Computed values

Formula & Symmetry & Functional & Result & expt. \\
\hline
Bi$_2$Sn$_2$Sr & No. 164 & r²SCAN & D$_{calc}$ 6.68 g/cm3; formation energy ΔE$_{cp}$ relative to the most competing phases 119 meV/atom; cohesive energy E$_c$ 2.88 eV/atom; N(E$_F$) 0.06 per eV per atom & - \\
CaSbS$_2$Br & No. 62 & r²SCAN & D$_{calc}$ 3.93 g/cm3; formation energy ΔE$_{cp}$ relative to the most competing phases 32 meV/atom; cohesive energy E$_c$ 3.68 eV/atom & - \\
M-type TaLuO$_4$ & No. 15 & r²SCAN & D$_{calc}$ 9.82 g/cm3; formation energy ΔE$_{cp}$ relative to the most competing phases -60 meV/atom; cohesive energy E$_c$ 7.46 eV/atom & TaLuO4 (phase not stated): density 9.75 g/cm³ \\
LiWSbO6 & Pbcn & r2SCAN+D4 & D$_{calc}$ 6.88 g/cm3; formation energy ΔE$_{cp}$ relative to the most competing phases 59 meV/atom & - \\
IrThB & No. 14 & GGA-PBE & D$_{calc}$ 13.08 g/cm3; formation energy ΔE$_{cp}$ relative to the most competing phases 176 meV/atom; cohesive energy E$_c$ 7.27 eV/atom; N(E$_F$) 0.40 per eV per atom & - \\
RhAlO$_3$ & No. 148 & r²SCAN & D$_{calc}$ 6.14 g/cm3; formation energy ΔE$_{cp}$ relative to the most competing phases 85 meV/atom; cohesive energy E$_c$ 5.53 eV/atom & - \\
ZrSc$_2$O$_5$ & No. 2 & LDA & D$_{calc}$ 4.83 g/cm3 & - \\
ZrP & Fm-3m & r²SCAN & D$_{calc}$ 5.48 g/cm3; formation energy ΔE$_{cp}$ relative to the most competing phases 47 meV/atom; N(E$_F$) 0.46 per eV per atom & density 5.43 g/cm³ (α, X-ray) \\
AlSF & No. 187 & GGA-PBE & D$_{calc}$ 2.50 g/cm3; formation energy ΔE$_{cp}$ relative to the most competing phases 218 meV/atom; cohesive energy E$_c$ 4.49 eV/atom & - \\
Suzuki-type MgLi$_6$Br$_8$ & - & r²SCAN & D$_{calc}$ 3.54 g/cm3; formation energy ΔE$_{cp}$ relative to the most competing phases 4 meV/atom; cohesive energy E$_c$ 3.19 eV/atom & - \\
9R-BaGeO3 & R-3m & r²SCAN & D$_{calc}$ 6.56 g/cm3; formation energy ΔE$_{cp}$ relative to the most competing phases 92 meV/atom; cohesive energy E$_c$ 5.30 eV/atom & BaGeO3 (hexagonal): density 4.73 g/cm³ \\
Mg$_2$YSbO$_6$ & No. 146 & r²SCAN & D$_{calc}$ 5.05 g/cm3; formation energy ΔE$_{cp}$ relative to the most competing phases 38 meV/atom; cohesive energy E$_c$ 5.45 eV/atom & - \\
ScCaB$_4$C$_2$ & No. 71 & r²SCAN & D$_{calc}$ 2.91 g/cm3; formation energy ΔE$_{cp}$ relative to the most competing phases 246 meV/atom; cohesive energy E$_c$ 6.13 eV/atom; N(E$_F$) 0.23 per eV per atom & - \\
SnNaN & No. 186 & optB86b-vdW & D$_{calc}$ 4.92 g/cm3; formation energy ΔE$_{cp}$ relative to the most competing phases -4 meV/atom & - \\
Ta$_2$TlTe$_4$ & No. 166 & r2SCAN+rVV10 & D$_{calc}$ 8.86 g/cm3; formation energy ΔE$_{cp}$ relative to the most competing phases 71 meV/atom; cohesive energy E$_c$ 4.49 eV/atom; N(E$_F$) 0.59 per eV per atom & - \\
PbRb$_2$GeCl$_6$ & No. 7 & r²SCAN & D$_{calc}$ 3.43 g/cm3; formation energy ΔE$_{cp}$ relative to the most competing phases 34 meV/atom; cohesive energy E$_c$ 3.20 eV/atom & - \\